* SrNi2Ge2 (I4/mmm), (101) surface, 11.5 Å film: PBEsol mean nearest-neighbor separation 2.445 Å, film thickness t from the outermost nuclear positions 10.46 Å, smallest interatomic separation 2.247 Å
* Y2Sc3N5 (#12), (100) face, thickness t = 14.2 Å: PBEsol mean nearest-neighbor separation 2.182 Å, film thickness t from the outermost nuclear positions 12.92 Å, smallest interatomic separation 1.988 Å
* Bi2O2Te, (101) film, about 8 Å thick (on the ordered crystal's own axes), with Sb for the outermost Bi: PBEsol mean nearest-neighbor separation 2.302 Å, thickness excluding van der Waals radii 5.670 Å, distance from a substituted site to the nearest host atom in the film 2.018 Å
* Au (Im-3m), (110) surface, 11.5 Å film: PBEsol mean nearest-neighbor separation 2.805 Å, film thickness t from the outermost nuclear positions 9.163 Å, smallest interatomic separation 2.804 Å
* WRuO4 (#65), (010) face, thickness t = 3.4 Å: PBEsol mean nearest-neighbor separation 1.937 Å, film thickness t from the outermost nuclear positions 2.601 Å, smallest interatomic separation 1.905 Å
* Ge2BiSbTe5 (Cm), (010) surface, 12.3 Å film: PBE mean nearest-neighbor separation 2.830 Å, film thickness t from the outermost nuclear positions 10.04 Å, smallest interatomic separation 2.744 Å
* 6H-zinc sulphide, (10-10) face, thickness t = 11.1 Å: PBE mean nearest-neighbor separation 2.267 Å, film thickness t from the outermost nuclear positions 10.49 Å, smallest interatomic separation 2.103 Å
* MgZnO2, (110) surface slab, roughly 8 Å in thickness, a {100} face of the cubic parent, outermost zinc substituted with germanium: PBEsol mean nearest-neighbor separation 2.092 Å, thickness excluding van der Waals radii 7.312 Å, distance from a substituted site to the nearest host atom in the film 2.178 Å